Simulation summary

With RPBE//rev-vdW-DF2, we obtain for adsorbed H2O + adsorbed I → adsorbed HI + adsorbed OH on Al-terminated Al3Ta(110) (remark: not checked against measurements) a ΔE of reaction with adsorbates at infinite separation of 0.61 eV.

Calculations on the reaction C4H9S* + H* → BuSH at a full inhibitor layer of butanethiol (bound by BuSH + OH* → C4H9S* + H2O; 2.7 per nm²) on amorphous TiO2 with 4.1 OH per nm² (1.46 nm² cell) with HSE06-D3(BJ)//r2SCAN+rVV10 (remark: r2SCAN+rVV10 missed its lab check on layers' densities and losses; one patch of a glass that a learned potential made; the reference surface relaxed to a lower form) yield an energy change of reaction, with the products still adsorbed of -0.22 eV, a ΔEr (gaseous product desorbed) of 0.90 eV and an energy required to desorb the gaseous product of 1.12 eV.

With rev-vdW-DF2, we obtain for the reaction Ru(Me-amd)2(CO)2* + O* → Ru(Me-amd)2(CO)* + CO2* on Ru(10-15) (Me-amd: N,N'-dimethylacetamidinate) (remark: this method puts whole depositions too far uphill) a ΔE of reaction with adsorbates at infinite separation of -0.07 eV.

With optB88-vdW//r2SCAN+rVV10, we obtain for the reaction O-H* + SiMe2(NMe2)2 → O-SiMe2(NMe2)* + HNMe2 (SiMe2(NMe2)2 = bis(dimethylamino)dimethylsilane) on a-SiO2 (4.1 OH/nm²) (1.45 nm² supercell) (remark: not checked against measurements; one patch of a glass that a learned potential made; the slab has a lower form) a ΔE_rxn (separated reactants → adsorbed products) of -1.88 eV, a ΔEr for non-interacting reactants going to non-interacting products of -1.33 eV and an energy required to desorb the gaseous product of 0.54 eV.

Calculations on the reaction MoCl5 → MoCl4* + Cl* at a full inhibitor layer of C6H6 (bound by C6H6 → C6H5* + ½ H2; 2.6 per nm²), less one molecule per cell, on bare Mo(110) (1.54 nm² cell) with r2SCAN+rVV10 (remark: not checked against measurements) yield a ΔE_rxn (separated reactants → adsorbed products) of -6.33 eV.

Calculations on the reaction NH3(g) → NH2* + H* (dissociative adsorption; NH2 goes to the Ga atom and H to the N atom) at two bonded surface atoms (bare Ga and bare N) on clean (10-10)-oriented Al0.25Ga0.75N surface (1.29 nm² surface cell) with rev-vdW-DF2//r2SCAN+rVV10 (remark: not checked against measurements; one random arrangement of the alloy) yield an energy change on going from the separated reactants to the product of -1.94 eV.

Calculations on the dissociation of adsorbed W(C2H5)F into adsorbed W(C2H5) and F on W(110) with optB88-vdW//rev-vdW-DF2 (remark: this method puts whole depositions too far uphill) yield a ΔE of reaction with adsorbates at infinite separation of 0.83 eV.

Calculations on the ligand transfer F* + Hacac → acac* + HF, which hands acac to a top La atom (originally bonded to 9 F) on LaF3(0001) slab (1.33 nm² surface cell) with r2SCAN+rVV10 (remark: not checked against measurements; other bonds change too) yield a reaction energy from the separated reactants to the adsorbed products, before desorption of -0.43 eV.

With rev-vdW-DF2//r2SCAN+rVV10, we obtain for the reaction O-H* + HfCp(OMe)3 → O-Hf(C5H5)(OMe)2* + MeOH (HfCp(OMe)3 = (cyclopentadienyl)trimethoxohafnium) on OH-covered wurtzite CoO(0001) (5.7 bridging OH/nm²) as a model for the native oxide on Co (1.40 nm² supercell) (remark: not checked against measurements; this method nearly closes the oxide's gap) a ΔE_rxn (separated reactants → adsorbed products) of -1.51 eV, a ΔEr for non-interacting reactants going to non-interacting products of -0.82 eV and an energy required to desorb the gaseous product of 0.68 eV.

With r2SCAN+rVV10, we obtain for the reaction MoCl5 → MoCl4* + Cl* at a full inhibitor layer of butanethiol (bound by BuSH + OH* → C4H9S* + H2O; 4.1 per nm²), less one molecule per cell, on amorphous MoO3 with 4.1 OH per nm² (a model of molybdenum's native oxide) (1.46 nm² cell) (remark: not checked against measurements; a product has no bond to the surface, and might desorb; a surface atom is drawn up, over an unknown barrier; may be too low, as electrons probably enter the slab's coarsely sampled conduction band; one patch of a glass that a learned potential made) a ΔE_rxn (separated reactants → adsorbed products) of -1.45 eV.

Calculations on O2* dissociation into 2 O* on the Ni/Si-terminated NiSi(111) surface with optB88-vdW//rev-vdW-DF2 (remark: not checked against measurements) yield a ΔE of reaction with adsorbates at infinite separation of -4.30 eV.

With HSE06-D3(BJ)//r2SCAN+rVV10 with a CCSD(T) cluster correction, we obtain for the reaction Cl* + H* → HCl(g) (recombinative desorption) at two neighbouring rebonded atoms at a step's foot (Si-Cl and Si-H) on otherwise Cl-covered Si(001)-2×1 with rebonded SB steps (4.73 nm² cell) (remark: not checked against measurements) a ΔE_rxn (adsorbed products, before desorption) of 2.95 eV.